Simulation summary

tetragonal Ni₅SiAs (P4/mmm, No. 123)
functional: HSEsol
calculated band gap: 0.00 eV

Hf₂Au₃, (110) thin film, ~7 Å thick, outermost Au replaced by Ag
functional: HSE06
calculated band gap: 0.00 eV